Simulation summary

SiH2(NEt2)2 adsorbed on amorphous SiO2 with 4.1 OH per nm², adsorbed as the whole molecule, 0.69 per square nanometre; rev-vdW-DF2//r2SCAN+rVV10 (remark: the same calculation in r2SCAN+rVV10 missed its lab check; one small patch, and a learned potential made the glass; the surface is metastable, as it has a lower form); adsorption energy (negative if bound): -1.09 eV